Simulation summary

Crystal & Symmetry & System & experiment & Method & Remark & EA [eV] \\
\hline
LaCuOSe & P4/nmm & (100) surface, 6.0 Å film & - & r2SCAN+D4 & - & 2.11 \\
monoclinic Cu$_{2}$InLaO$_{4}$ & C2/m, monoclinic & (010) slab, 9.1 Å film & - & HSE06 hybrid DFT & - & 2.33 \\
rhombohedral BiSbSe$_{3}$ & R3m, rhombohedral & two-dimensional (2D) nanosheet, 3 layers & - & PBE+D3(BJ) & doubtful & 5.08 \\
LiAlO2 & P41212 & (001) surface, 9.4 Å film & - & HSE06@PBE & - & 2.14 \\
WMoS2Te2 & Cm & sheet, 1 layer & - & r2SCAN+rVV10 & - & 3.87 \\
monoclinic In$_{6}$SSe$_{3}$Te$_{2}$ & Cm, monoclinic & two-dimensional (2D) nanosheet, 2 layers & - & PBE+D3(BJ) & - & 4.42 \\
cadmium telluride & - & thin (110)-oriented layer, about 9 Å thick, with S for the outermost Te & - & DFT-LDA & - & 4.58 \\
rhombohedral Mg$_{3}$O$_{4}$Zn & R$\bar{3}$m, rhombohedral & (11$\bar{2}$0) slab, 4.5 Å film & - & DFT (PBE) & - & 3.76 \\
sphalerite zinc telluride & - & (110) slab, 6.4 Å film & ZnTe (F-43m): electron affinity 3.5 eV (approximate value) & DFT (PBEsol) & - & 3.77 \\
baddeleyite titania & - & (001) slab, 7.4 Å film & TiO2 (rutile, P42/mnm): electron affinity 3.9 eV (approximate) & DFT (PBE) & - & 4.77 \\
monoclinic Al$_{2}$AsP & Cm, monoclinic & (010) slab, 6.0 Å film & - & DFT (PBE) & - & 5.08 \\
c-boron arsenide & - & (110) slab, 20.4 Å film & - & HSE06@PBE & - & 4.35 \\
thallium indium disulfide-III & P6$_{3}$/mmc, hexagonal & (11$\bar{2}$0) slab, 5.7 Å film & - & DFT (PBEsol) & - & 3.78 \\
rutile magnesium fluoride & - & (001) slab, 4.6 Å film & - & HSE06+D3(BJ) & - & 1.59 \\
ST12 germanium & - & (001) slab, 8.9 Å film, hydrogen-capped & - & DFT-LDA & - & 3.47 \\
trigonal HfPt$_{3}$Se$_{4}$Te$_{4}$ & P3m1, trigonal & two-dimensional (2D) nanosheet, 1 layer & - & HSE06 hybrid DFT & doubtful & 4.80 \\